Computed values

Crystal & Space group & System & Method & Remark & Result & measured \\
\hline
HfTi3O8 & C2/m & +1.2% biaxial strain in the (001) plane & HSE06 hybrid DFT & - & theoretical minimum direct energy gap 3.348 eV & - \\
Ru2PtNiSi4 & Pm, No. 6 & - & DFT (PBE) & - & heat of formation -0.60 eV atom⁻¹ & - \\
WMoTe4 & P3m1, No. 156 & - & rev-vdW-DF2 & - & energy relative to the P-3m1 ordering -0.002 meV atom⁻¹ & - \\
ZnSnO3 & C2/m, No. 12 & - & MACE-MPA-0 (machine-learned potential) & - & VRH shear modulus G 46.15 GPa; E_Hill 122.8 GPa; Hill-averaged Poisson ratio 0.331; polycrystalline longitudinal sound velocity 5.498 km s⁻¹; polycrystalline shear wave velocity 2.764 km s⁻¹; Θ_D (elastic) 394.9 K & - \\
Mo & Im-3m & - & DFT (PBEsol) & - & incompressibility 278 GPa & bulk modulus = 272.5 GPa (bcc) \\
MoSeTe & P-3m1, No. 164 & - & PBE+D3(BJ) & without LO-TO splitting & highest-frequency Γ mode without LO–TO splitting 322 1/cm & - \\
NbMo2S3Se3 & P3m1 & +2.25% biaxial strain in the (0001) plane, other dimensions held & r²SCAN+D3(BJ) & - & mean distance to the closest neighbouring atom 2.486 Å; shortest bond length from Nb to its first coordination sphere 2.463 Å; maximum first-shell bond length around niobium 2.592 Å & - \\
wurtzite SiGe & - & -1.5% uniaxial strain parallel to [11-20] & DFT (PBE) & - & theoretical minimum direct energy gap 0.393 eV & - \\
NaCaI3 & Pnma, No. 62 & - & DFT (PBEsol) & - & effective mass of electrons 0.83 m_e & - \\
SnNbH4 & R-3m, No. 166 & keeping the TiNbH4 lattice & DFT (PBEsol) & - & mean distance to the closest neighbouring atom 1.889 Å; ⟨d⟩ from the Sn site to its 8 NNs 2.132 Å & - \\
CdIn2SnO6 & P-6m2, No. 187 & - & MACE-MPA-0 (machine-learned potential) & - & stiffness matrix element C44 34.32 GPa; Hill-averaged Poisson ratio 0.415 & - \\
TiSe2 & - & sheet & PBE+rVV10L & - & valence band maximum below the vacuum level 6.13 eV & - \\